r²SCAN run on ZrV2Ga2 (I4/mmm) finished: ρλ along the worst axis = 23.0 ×10⁻¹⁶ Ω m²
r²SCAN run on ZrCuAgZn (F-43m) finished: imaginary part of the dielectric constant due to interband transitions at 3 eV = 9.1, imaginary part of the dielectric constant due to interband transitions at 5 eV = 15
r²SCAN run on PbCu2(TeO3)2Cl2 (P21, #4) finished: stiffness matrix element C44 = 40.6 GPa, stiffness matrix element C55 = 19.0 GPa, stiffness matrix element C66 = 20.4 GPa, stiffness matrix element C15 = 0.8 GPa, stiffness matrix element C25 = -1.8 GPa, stiffness matrix element C35 = -2.2 GPa
r²SCAN+rVV10 run on Ba2C2At (C2/c, #15) finished: closest C–C contact distance = 1.28 angstrom, Ba–C nearest-neighbor distance = 2.78 angstrom, Ba–At nearest-neighbor distance = 3.67 angstrom
r²SCAN run on Gd3NCl6 (P-1, #2) finished: mean net atomic charge of Gd from Bader analysis = 2.05 e, mean net atomic charge of N from Bader analysis = -1.69 e, mean net atomic charge of Cl from Bader analysis = -0.74 e
r²SCAN run on Ba3Ca4Au4 (Immm, #71) finished: unscreened Drude plasma energy = 2.55 eV, lowest unscreened intraband plasma energy over electric-field directions = 2.38 eV, first (lowest) plasmon energy = 3.51 eV, transparency window width above the plasmon energy = 0.00 eV, LSPR quality factor −ε′/ε″ (λ = 633 nm) = 1.1, opaque-surface solar absorptance α_sol = 36 %
r²SCAN+rVV10 shifted to the HSE06 gap run on C28H22Cl2N4O8Re2 (P-1, #2) finished: threshold energy for direct absorption of 1 per micrometer = 3.08 eV, calculated energy difference ΔE (absorption onset minus band gap) = 0.03 eV, threshold energy for direct absorption of 10 per micrometer = 3.17 eV, coefficient of direct absorption for 589 nm light = 0.00 per μm, photovoltaic efficiency limit of a 0.5 μm film from direct optical transitions = 2.8 %
r²SCAN+rVV10 run on Ba12GaSi3S20 (Pm, #6) finished: electron DOS effective mass = 9.4 m₀, effective density of states at the conduction band edge at 300 K = 7.2e+20 cm^-3, ΔE to next CB (same spin) = 2.89 eV, effective mass of holes = 6.4 m₀, hole density-of-states effective mass = 4.7 m₀, effective density of states in the valence band at 300 K = 2.5e+20 cm^-3